DFT results

- gas-phase dissociative ionization e⁻ + TeCl(NHtBu) → TeCl + NHtBu⁺ (rearranged) + 2 e⁻: ωB97M-V//ωB97X-D3(BJ) (remark: not checked against measurements) thermochemical onset at 0 K 7.13 eV
- the gas-phase dissociative ionization e⁻ + SeMe(SMe) → SeMe + SMe⁺ (rearranged) + 2 e⁻: PBE0-D3(BJ)//ωB97X-D3(BJ) (remark: not checked against measurements) thermochemical onset at 0 K 10.40 eV
- gas-phase dissociative electron attachment e⁻ + SbMe2Ph → SbMe2⁻ + Ph: ωB97M-V//ωB97X-D3(BJ) (remark: not checked against measurements) thermochemical onset at 0 K 2.13 eV
- the gas-phase dissociative ionization e⁻ + CuF(hfac) → CuF + hfac⁺ (rearranged) + 2 e⁻, hfac: hexafluoroacetylacetonato: B2GP-PLYP-D3(BJ)//ωB97X-D3(BJ) (remark: not checked against measurements) thermochemical onset at 0 K 12.88 eV
- gas-phase dissociative ionization e⁻ + La(iPr-fmd)3 → La(iPr-fmd)2⁺ + iPr-fmd + 2 e⁻, iPr-fmd: N,N'-diisopropylformamidinato: ωB97M-V//ωB97X-D3(BJ) (remark: not checked against measurements) thermochemical onset at 0 K 9.03 eV
- the gas-phase dissociative ionization e⁻ + LaPhCl2 → LaCl2⁺ + Ph + 2 e⁻: r2SCAN-D4//ωB97X-D3(BJ) (remark: not checked against measurements) thermochemical onset at 0 K 9.07 eV
- gas-phase dissociative electron attachment e⁻ + Sn(OH)(iPr-amd) → Sn(iPr-amd)⁻ + OH, iPr-amd: N,N'-diisopropylacetamidinato: r2SCAN-D4//ωB97X-D3(BJ) (remark: not checked against measurements) thermochemical onset at 0 K 3.66 eV
- gas-phase dissociative electron attachment e⁻ + Sc(OH)(OiPr)2 → Sc(OiPr)2 + OH⁻: r2SCAN-D4//ωB97X-D3(BJ) (remark: not checked against measurements) thermochemical onset at 0 K 3.64 eV
- gas-phase dissociative electron attachment e⁻ + PtCpMe3 → PtCpMe2⁻ + CH3: r2SCAN-D4//ωB97X-D3(BJ) (remark: not checked against measurements) thermochemical onset at 0 K 0.52 eV
- gas-phase ion-pair formation e⁻ + La(iPr-fmd)3 → La(iPr-fmd)2⁺ + iPr-fmd⁻ + e⁻, iPr-fmd: N,N'-diisopropylformamidinato: r2SCAN-D4//ωB97X-D3(BJ) (remark: not checked against measurements) thermochemical onset at 0 K 6.85 eV
- the gas-phase dissociative ionization e⁻ + NbCl4(OiPr) → NbCl3(OiPr) + Cl⁺ + 2 e⁻: ωB97M-V//ωB97X-D3(BJ) (remark: not checked against measurements) thermochemical onset at 0 K 16.04 eV
- loss of neutral Cr(OAc)2 on electron ionization of gaseous Cr(OAc)3 to leave a rearranged OAc⁺ cation and 2 free electrons: ωB97M-V//ωB97X-D3(BJ) (remark: not checked against measurements) thermochemical onset at 0 K 11.23 eV